Simulation summary

DFT-PBEsol predicts that the band of the skeletal bend at CH bonded to two C and Ru (mixed with the bend of CH bonded to two C and Ru; skeletal bend at Ru bonded to five C and two O; one mode per cell) at the reacting site before the step O-H* + O-Ru(EtCp)* → (O)2Ru* + EtCpH (earlier: Ru(EtCp)(dmpd) binds at O-H and loses dmpd as Hdmpd; dmpd = 2,4-dimethylpentadienyl) on a-SiO2 with 4.1 surface OH sites per nm² (1.5 nm² cell) (remark: not checked against measurements; one small patch, and a learned potential made the glass; rough, from few k-points) has an IIR per cell (in-plane, x + y) of 0.7 km/mol.
DFT-PBEsol predicts that the band of the torsion of OH bonded to Mo (mixed with the bend of OH bonded to Mo; one mode per cell) at the reacting site after the step O-MoO2Cl* + H2O → O-MoO2(OH)* + HCl (earlier: MoO2Cl2 binds at O-H and loses Cl as HCl) on a-InGaZnO4 with 6.9 surface OH sites per nm² (1.2 nm² cell) (remark: not checked against measurements; one small patch, and a learned potential made the glass; the product may have lower forms) has an infrared intensity per cell for polarization perpendicular to the surface of 44 km/mol.